DFT results

According to revPBE, SnSi3Ge4 [P-43m] has a mixing energy relative to SiGe and SnGe in the F-43m structure of 41.60 meV/atom.